Computed values

AcMnN2 (I-42d) was studied in r2SCAN, where its net magnetization equals 0.00 μB/atom.
WSrBa2O6 (R-3) was studied in HSE06, where its net magnetization equals 0.00 μB/atom.
InGaSe2 (R3m) was studied in r²SCAN+rVV10, where its volume equals 26.8 Å³ per atom.
Li2Y2Ge2Mo9O24 (P3m1) was studied in r²SCAN+rVV10, where its mass density equals 5.56 g cm⁻³, its formation energy with respect to competing phases equals 60 meV atom⁻¹, its cohesive energy per atom equals 5.95 eV atom⁻¹ and its DOS at the Fermi level equals 0.21 per eV per atom.
Within r2SCAN, Sc3Ge (Cmcm) is found to have a calculated band gap Eg of 0.00 eV.
The (310) surface of Sr2La2Mn3AlSi4B12 (C2) was studied in r2SCAN, where its γ_surf equals 1.41 J/m².
Within HSE06, CaZrB2O6 (R-3) is found to have a calculated min. direct gap of 6.29 eV.
Within r2SCAN, Ta8Hf3Ba4O23 (P-3m1) is found to have a volume of 13.2 Å³ per atom.